ScPtAuAl [F-43m, #216]
functional: MACE-MPA-0 (machine-learned potential)
Hill-averaged shear modulus GH: 13.35 GPa
Young's modulus (Voigt–Reuss–Hill average): 38.74 GPa
elastic constant C11: 140.0 GPa
elastic constant C12: 126.9 GPa
elastic constant C44: 21.47 GPa
Poisson's ratio (Hill): 0.451

bromellite (beryllium oxide), -1.2% uniaxial strain parallel to [1-100]
functional: r2SCAN
reciprocal of the direction-averaged inverse hole effective mass: 1.189 m_0
strain energy per atom: 1.407 meV/atom
σ_uniaxial (tensile > 0): -5.031 GPa

RbAlSbH [P63mc]
functional: HSE06
elastic constant C33: 41.74 GPa
elastic constant C44: 15.34 GPa
Poisson's ratio (Hill): 0.229
longitudinal wave velocity of the polycrystalline aggregate: 3.865 km/s
vt (polycrystal): 2.292 km/s
θD from the mean sound velocity: 250.0 K

TiMoCo6 [P-6m2, #187], ε_biax = -3% in the (0001) plane, all other strains zero
functional: PBEsol
calculated energy gap: 0.00 eV

TiNb5Ir2 [P-4m2, #115]
functional: HSE06
remark: doubtful: it includes the strain energy of another functional's geometry
E_form: -0.61 eV per atom

CFN [P4/nmm, #129]
functional: optB88-vdW
conduction-band effective mass: 0.77 m_0

TiSiP [P4/nmm, #129], [110] axis strained by +1.5%, remaining dimensions unchanged
functional: PBEsol
calculated energy gap: 0.00 eV

C8H18N2S4 [C2/m]
functional: LDA
remark: doubtful: it includes the strain energy of another functional's geometry
E_form: -0.21 eV per atom